DFT results

Within r2SCAN, Al2Au2Sr in P4/nmm is found to have a (ρλ)_max (worst transport axis) of 32.6 ×10⁻¹⁶ Ω m².

La2In2Si in Cmcm was studied in r2SCAN, where its (ρλ)_max (worst transport axis) equals 70.4 ×10⁻¹⁶ Ω m² and its spin polarisation of the current equals 21 %.

AlCo2Si2 in P-3m1 was studied in r2SCAN, where its (ρλ)_max (worst transport axis) equals 22.0 ×10⁻¹⁶ Ω m².

SnAuSr2 in P4/mmm was studied in r2SCAN, where its (ρλ)_max (worst transport axis) equals 62.9 ×10⁻¹⁶ Ω m².

Within r2SCAN, La3Si2 in P4/mbm is found to have a (ρλ)_max (worst transport axis) of 31.2 ×10⁻¹⁶ Ω m² and a spin polarisation of the current of -2 %.

Within r2SCAN, Cu5Ni5Sr2 in Pmmm is found to have a (ρλ)_max (worst transport axis) of 27.9 ×10⁻¹⁶ Ω m².

Al7Cu2Y2Ca in R-3m was studied in r2SCAN, where its (ρλ)_max (worst transport axis) equals 29.3 ×10⁻¹⁶ Ω m².

Within r2SCAN, Ag2Ti3 in I4/mmm is found to have a (ρλ)_max (worst transport axis) of 30.7 ×10⁻¹⁶ Ω m² and a spin polarisation of the current of -14 %.